{"formula": "rock-salt silver monochloride", "case": "neutral oxygen interstitial defect, 32-atom host supercell, Cl-rich regime", "xc": "DFT (PBE)", "energy of formation [eV]": 1.27}